Q: What does DFT (PBEsol) give for a (110) slab of Ni2TaMg in P4/mmm (slab thickness = 4.3 Å)?
A: The work function is 4.21 eV.